Computed values

Task: estimate the hybrid DFT (HSE06) result for Zr2Ti2GeSi [P4mm].
Answer: volume 17.7 Å3/atom

Q: What does rev-vdW-DF2 give for Y3C [Immm] (remark: without LO-TO splitting)?
A: The maximum zone-center phonon frequency (no LO-TO splitting) is 361 cm^-1.

Q: What does HSE12 give for PdAgZnIn [F-43m]?
A: The mean density of states in a window of roughly ±0.2 eV centred on E_F is 0.228 states/eV per atom, the average v_F is 15.30 10⁵ m/s, the Hill-averaged shear modulus G_H is 27.11 GPa, the E_Hill is 75.28 GPa, the elastic stiffness c11 is 125.3 GPa and the elastic stiffness c12 is 106.2 GPa.

Q: What does DFT-LDA give for PtCuAl2 [Fm-3m]?
A: The volume is 13.2 Å3/atom.

Q: What does r2SCAN+rVV10 give for TiZrTaSe6 [P3m1] (-0.75% biaxial strain in the (0001) plane)?
A: The mean density of states in a window of roughly ±0.2 eV centred on E_F is 0.361 states/eV per atom, the ΔE vs. the undeformed cell is 1.172 meV atom⁻¹ and the average in-plane normal stress (+ tensile, − compressive) is -1.077 GPa.

Task: estimate the DFT (PBEsol) result for Ag2CuZn [P4mm] (on the lattice of Ir2CuZn).
Answer: calculated E_gap 0.00 eV

Task: estimate the OFR2 result for AuAg2 [C2/m] ((001) plane strained biaxially by -2.25%).
Answer: volume 16.6 Å3/atom

Task: estimate the BEEF-vdW result for ZrIr2Zn [P4/mmm].
Answer: heat of formation -0.67 eV/atom